Computed values

## SnGe$_{4}$S$_{3}$Te$_{2}$ (R3m)
GGA-PBEsol results
remark: doubtful: the gap is so narrow that the bands may be inverted
m$_{h}$* (harmonic average over directions): 0.198 m0

## Ta$_{4}$RhCo (P4/mcc), Cu$_{Co}$, 1 in 4
HSE06 results
mean density of states in a window of roughly ±0.4 eV centred on E$_{F}$: 0.608 states/eV per atom

## Y$_{4}$P$_{3}$Se (I4/mmm), Bi$_{Y}$ (next to 5 P and 1 Se), 1 in 16
r2SCAN+SOC results
mean density of states in a window of roughly ±0.4 eV centred on E$_{F}$: 0.215 states/eV per atom

## full-Heusler ZrNi$_{2}$Ga, (110) face, 10.7 Å film
BEEF-vdW results
electron work function: 4.10 eV

## LiBaGaP2 (C2/m), (100) surface, 16.2 Å film
HSE12 results
E$_{vac}$ − E$_{CBM}$: 2.39 eV

## BaLa$_{2}$O$_{2}$ (I4/mmm)
r²SCAN results
cell length a: 4.185 Å
unit cell dimension c: 19.83 Å
ρ$_{calc}$: 4.276 g/cc
avg. NN distance r$_{NN}$: 2.744 Å
shortest interatomic distance: 2.384 Å

## Sc3Pt2Au (P4/mmm), neutral Pt-on-Au antisite, 24-atom cell
r²SCAN results
mean density of states in a window of roughly ±0.4 eV centred on E$_{F}$: 0.582 states/eV per atom

## Hg$_{3}$Zn$_{2}$Se$_{2}$Te$_{3}$ (Cm), (010) face, 4.3 Å film
PBEsol+D3(BJ) results
E$_{vac}$ − E$_{CBM}$: 3.47 eV

## ZrCuGe$_{2}$ (P4/nmm), As$_{Ge}$ (4-fold site), 1 in 16
HSE06 results
mean density of states in a window of roughly ±0.4 eV centred on E$_{F}$: 0.268 states/eV per atom

## Nb5VW4 (P4/mmm), (101) surface, 9.4 Å film
r²SCAN results
electron work function: 3.82 eV

## Ti$_{2}$Al (P-62m), (10-10) face, 13.0 Å film
SG4 results
remark: doubtful: it includes the strain energy of another functional's geometry
γ$_{surf}$: 1.97 J/m^2

## chalcopyrite ZnSnP2 (I-42d), Br substituting for P, 25% Br
DD-r2SCANH results
calculated largest energy gap near the Fermi level: 0.686 eV
calculated E$_{LUMO}$ − E$_{HOMO}$: 0.686 eV
expt.: undoped ZnSnP2 (I-42d): band gap = 1.66 eV

## La$_{3}$CuAl$_{3}$Si$_{2}$ (P31m), In$_{Si}$, 1 in 6
SOGGA results
ΔE$_{sub}$: 0.92 eV

## Ti$_{2}$Bi (I4/mmm), (100) face, 8.1 Å film
HSE06 results
mean density of states in a window of roughly ±0.2 eV centred on E$_{F}$: 0.881 states/eV per atom

## FePt$_{5}$ (P4/mmm), (110) face, 7.7 Å film
r²SCAN results
γ$_{surf}$: 2.07 J/m^2

## Be$_{17}$Ta$_{2}$ (R-3m), Be$_{Ta}^{×}$, 38-atom cell, Ta-rich
PET-MAD-S 1.6 (machine-learned potential) results
ΔE$_{f}$: 3.33 eV

## CdHgTe$_{2}$ (I-42d), Ga$_{Cd}$, 1 in 8
MACE-MPA-0 (machine-learned potential) results
ΔE$_{sub}$: 0.59 eV

## TaMoNb$_{4}$W$_{10}$ (Amm2)
PET-OMat-S (machine-learned potential) results
polycrystalline transverse sound velocity: 2.458 km/s
Θ$_{D}$ (elastic): 321.2 K

## W4ReS9Te (Cm)
mBEEF results
total magnetic moment per atom: 0.06 Bohr magnetons per atom

## 2H-NbS2 (P63/mmc), V substituting for Nb, 1 in 8
r2SCAN+D3(BJ) results
remark: doubtful
net spin magnetic moment per cell: 6.582 μ_B

## RuPb$_{2}$ (P4/mmm)
GGA-PBEsol results
calculated energy band gap: 0.00 eV

## PtAs (P6$_{3}$/mmc), (10-10) face, 6.7 Å film
GGA-PBEsol results
electron work function: 4.93 eV

## Sr$_{2}$Ag$_{4}$ZnAl$_{3}$ (P-4m2)
HSE06 results
mean density of states in a window of roughly ±0.4 eV centred on E$_{F}$: 0.454 states/eV per atom

## Bi$_{2}$SbGaTe$_{6}$, P$_{Te}$ (site 5 of 6) in a sheet, 1 in 12
GGA-PBEsol results
remark: doubtful
electron work function: 5.05 eV